Calculations on a C atom (bonded to 2 H, C and S) of intact adsorbed EtSH on fluorinated monoclinic HfO2(-111), with 18.3 F per nm² (coverage 0.76 per nm²) with r2SCAN ΔSCF on r2SCAN+rVV10 geometries (remark: not checked against measurements; the surface is metastable, as it has a lower form; a bond of the surface opens) yield a core-level C 1s binding-energy shift (relative to C bonded to 2 H, C and S in gaseous EtSH) of -0.01 eV, an initial-state part of the C 1s shift (relative to C bonded to 2 H, C and S in gaseous EtSH) of 1.18 eV and a final-state (screening) part of the C 1s shift (relative to C bonded to 2 H, C and S in gaseous EtSH) of -1.19 eV.

Calculations on the reaction Nb(CH3O)5(g) + Si2Cl6(g) + 1/2 H2(g) → NbSi2(s) + 5 HCHO(g) + 6 HCl(g) with RPBE//rev-vdW-DF2 (remark: this method missed its lab check, putting depositions too far uphill) yield an electronic energy of reaction of 10.49 eV, a ΔG_rxn (200 °C, each gas at 1 bar) of 3.86 eV, a ΔG_rxn (300 °C, each gas at 1 bar) of 2.69 eV and a ΔG_rxn (400 °C, each gas at 1 bar) of 1.53 eV.

With scalar-relativistic Hartree-Fock, we obtain for the B–Cu pair (neutral atoms, isolated) (lowest electronic state found, relative to the separate atoms) (remark: not checked against measurements) a V(r = 0.8 Å) of 53.72 eV, a V(r = 0.9 Å) of 32.50 eV, a V(r = 1 Å) of 20.42 eV, a V(r = 1.1 Å) of 13.10 eV, a V(r = 1.2 Å) of 8.425 eV and a V(r = 1.3 Å) of 5.329 eV.

With r2SCAN on PBEsol geometries, we obtain for a random distribution of silicon vacancies in NiSi2 [Fm-3m] (12.1 per 100 lattice sites, or 18% of the Si sites) (remark: not fully relaxed) an approx. Ni share of PDOS(EF) of 73 % and an approx. Si share of PDOS(EF) of 27 %.

With rev-vdW-DF2//r2SCAN+rVV10, we obtain for the etch step (*Ge)(*Si)SiCl2 + HCl(g) → (*Si)SiCl3 + *GeH (HCl breaking the Si-Ge back bond; once the site has reacted with 1 HCl) on Si0.5Ge0.5(100)-(2×1) slab with every dimer atom bonded to a single Cl (1.22 nm² cell) (remark: r2SCAN+rVV10 missed its lab check on barriers; includes the strain of a crowded layer; one random arrangement of the alloy) an activation energy Ea, referenced to the adsorbed state of 1.48 eV, a relative energy of the transition state, with the separated reactants as zero of 1.33 eV and an overall energy barrier (largest energy rise from any state to any later state) of 1.48 eV.

With transition-state theory on rev-vdW-DF2//r2SCAN+rVV10 (no better than guessing on published processes), we obtain for the initial uptake of bis(ethylcyclopentadienyl)ruthenium after the inhibitor bis(dimethylamino)dimethylsilane (100 Pa; a layer with a one-molecule gap in each cell wherever it stays, which leaves SiOCH with none) on (100) face of Cu2O with 5.6 bridging OH groups per square nanometer, as a model of natively oxidized copper, against methylated amorphous SiO2 with 2.8 Si-CH3 and 1.4 OH groups per square nanometer, as a model of SiOCH (precursor at 10 Pa) (remark: this method missed its lab check on sticking probabilities; first steps on ideal surfaces, not a film's selectivity; one patch of a glass that a learned potential made; the limits are for a further step that takes 1 s or no time; the slab may have a lower form; this approach missed its lab check on selectivity; uptake on SiOCH may be too high; uptake on oxidised Cu is rough) a log₁₀ of uptake rate on oxidized Cu over SiOCH (lower limit, 150 °C) of 6.9 and a log10(rox-Cu/r_SiOCH) upper bound (150 °C) of 9.8.

With r²SCAN, we obtain for iron interstitial migration in 4H-SiC (path: the lowest for long-range travel within one plane, charge +2) (remark: a change of spin could lower the barrier; a rival form or path lies close; the supercell may bias an open shell's anisotropy; not checked against measurements) an Em(ΔV/V0 = -1.5%, hydrostatic strain) of 2.674 eV, an Em(ΔV/V0 = +1.5%, hydrostatic strain) of 2.266 eV, a migration energy at -2% biaxial strain in the (001) plane of 2.762 eV, a migration energy at +2% biaxial strain in the (001) plane of 2.122 eV, an activation energy for migration in the most favorable orientation, uniaxially stressed along [100] to -1% strain of 2.460 eV and an activation energy for migration in the most favorable orientation, uniaxially stressed along [100] to +1% strain of 2.335 eV.

Calculations on an O atom (neighbours Zn at 1.90 Å (which has 3 O), Zn at 1.96 Å (4 O), Zn at 1.97 Å (4 O), Zn at 2.00 Å (4 O); 2.68 Å from the defect) at an O vacancy (charge +2; the missing O was bonded to 1 In and 2 Zn; nearest metals In at 2.1 Å, Zn at 2.3 Å, Zn at 3.0 Å, Ga at 3.3 Å and Zn at 3.4 Å) in amorphous multicomponent oxide with In, Ga and Zn cations in a mole ratio of 1:3:6 (1 eV broadening, energy scale calibrated to ZnO's measured peak) with r2SCAN with a full core hole (remark: not checked against measurements; a learned potential made the glass) yield an O K-edge absorption cross section at the 1st of 3 peaks of 1.21 Mb, an O K-edge absorption cross section at the 2nd of 3 peaks of 1.00 Mb and an oxygen K-edge X-ray absorption cross section at peak 3 of 3 of 0.46 Mb.

With PBE0-D3(BJ)//ωB97X-D3(BJ), we obtain for the formation of the GeF2Cl⁺/Cl⁻ ion pair in electron collisions with free GeF2Cl2 molecules (remark: not checked against measurements) a minimum energy thermochemically required for the reaction at 0 K of 9.79 eV.

Calculations on a Ga atom (bonded to 5 O at 1.85 to 2.03 Å) in amorphous multicomponent oxide with In, Ga and Zn cations in a mole ratio of 1:3:2 (defect-free, quenched sample 7) with r²SCAN (remark: such values missed their lab check; a learned potential made the glass) yield a C_Q (e²qQ/h) of ⁷¹Ga of 5.2 MHz and a ηQ of 0.75.

With ωB97M-V//PBE0-D3(BJ), we obtain for the gas-phase reaction Cu(hfac)(CO) → Cu(hfac) + CO (hfac: hexafluoroacetylacetonato) (remark: this method missed its lab check) an enthalpy of bond dissociation at 298 K of 139.2 kJ/mol, a G(products) − G(reactants) at 298 K and 1 bar of 95 kJ/mol, a G(products) − G(reactants) at 500 K and 1 bar of 64 kJ/mol and a G(products) − G(reactants) at 700 K and 1 bar of 33 kJ/mol.

With r2SCAN+rVV10, we obtain for ZrO2 (polar orthorhombic Pca2₁) doped with Y on 12.5% of the cation sublattice and charge-balanced by vacancies on 3.12% of O sites (stress-free, one quasi-random Zr28Y4O62 cell) (remark: not checked against measurements; a more distorted form of the stress-free polar phase is lower) a K_VRH of 207 GPa and a G_VRH of 91 GPa.